Simulation summary

half-Heusler YbPdBi
functional: PBEsol
electronic DOS in a window of about ±0.4 eV centered on the Fermi energy: 5.599 states/eV per atom